Task: estimate the optB88-vdW//rev-vdW-DF2 result for SiF₂I₂* → SiFI₂* + F* on Co/Si-terminated CoSi(100) (remark: not checked against measurements).
Answer: reaction energy (each species adsorbed separately) -1.05 eV

Q: What does r2SCAN meta-GGA give for a Zn atom (bonded to 4 O; 3.60 Å from the defect) at an O vacancy (charge +2; the missing O was bonded to 3 In and 1 Ga; nearest metals Ga at 2.1 Å, In at 2.4 Å, In at 2.4 Å, In at 2.6 Å and In at 3.1 Å) in low-density amorphous InGaZnO<sub>4</sub> (5.53 g/cm³) (remark: not checked against measurements; a learned potential made the glass; without the cell's charged background, about 0.2 eV higher per unit of positive charge; with the core hole its sign may differ)?
A: The initial-state Zn 1s binding-energy shift (relative to its element's mean in the defect-free film) is 0.11 eV and the initial-state Zn 1s binding-energy shift (relative to the same atom without the defect) is 0.18 eV.